First-principles data

crystal; symmetry; case; functional; theoretical smallest direct gap [eV]
K5CuSb2; R-3m; -2.4% biaxial strain in the (0001) plane; PBEsol0; 2.473